Simulation summary

According to r2SCAN meta-GGA, a Zn atom (neighbours O at 1.90, 1.97 and 2.03 Å; H at 1.65 Å; nearest metal Ga at 2.97 Å; 1.65 Å from the defect) at an O vacancy holding two H (charge +2; as one H on metal and a hydroxyl; the missing O was bonded to 3 In and 1 Zn; nearest metals Zn at 1.7 Å, In at 2.2 Å, In at 2.3 Å, In at 2.5 Å and Zn at 3.0 Å) in amorphous InGaZnO4 (remark: such values missed their lab check; a learned potential made the glass) has a ⁶⁷Zn C_Q of -20.3 MHz and an asymmetry parameter of the nuclear quadrupole interaction of 0.59. According to HSE06 on r2SCAN geometries, a Zn atom (bonded to 4 O; 3.98 Å from the defect) at an O vacancy (charge +2; the missing O was bonded to 1 In and 3 Zn; nearest metals Zn at 2.0 Å, Zn at 2.2 Å, Zn at 2.5 Å, In at 2.6 Å and Zn at 3.4 Å) in a-InZnO (In:Zn = 1:1) (remark: such values missed their lab check; a learned potential made the glass) has a ⁶⁷Zn C_Q of 42.8 MHz.